DFT results

crystal & symmetry & case & functional & remark & result \\
\hline
SnGe$_{2}$O$_{6}$ & C2, monoclinic & - & r2SCAN meta-GGA & - & density 4.51 g/cc; E$_{hull}$ (compound itself excluded from the hull) 171 meV atom⁻¹; cohesive energy 4.78 eV per atom \\
Ta$_{5}$Ge$_{3}$ & I4/mcm, tetragonal & - & RPBE & −2.42 eV on another face & adsorption energy of atomic oxygen at the GGA-RPBE level -3.017 eV \\
Mn3Co4Si & R-3m & - & r2SCAN meta-GGA & - & bulk modulus 221 GPa \\
Ba$_{2}$AuScO$_{4}$ & P4/mmm, tetragonal & - & r2SCAN meta-GGA & - & ΔE$_{f}$ -2.76 eV per atom \\
Rh$_{2}$PtSn$_{4}$ & C2/m, monoclinic & (10$\bar{1}$) slab & r2SCAN meta-GGA & - & specific surface energy 1.07 J m-2 \\
Cu$_{3}$InO$_{6}$ & Cmmm, orthorhombic & - & r²SCAN+rVV10 & - & bulk modulus 196 GPa \\
Sr2Sc2O5 & Ima2 & - & r²SCAN+rVV10 & - & density 4.32 g/cc; E$_{hull}$ (compound itself excluded from the hull) 45 meV atom⁻¹; cohesive energy 6.47 eV per atom \\
CdZnTe2 & I-42d & - & HSE06+D3 & - & computed bandgap 2.00 eV \\
Ba$_{16}$Co$_{15}$GaO$_{48}$ & P$\bar{1}$, triclinic & - & r²SCAN+U & - & net spin moment 0.05 μB per atom \\
KHo$_{2}$CuSe$_{4}$ & Cmcm, orthorhombic & (001) slab & r²SCAN+rVV10 & - & specific surface energy 0.62 J m-2 \\
Lu2HgO4 & Fd-3m & - & r2SCAN meta-GGA & - & ΔE$_{f}$ -2.79 eV per atom \\
Ca$_{3}$GaAs$_{3}$ & Pnma, orthorhombic & - & r²SCAN+rVV10 & - & cell volume per atom 24.2 Å3/atom \\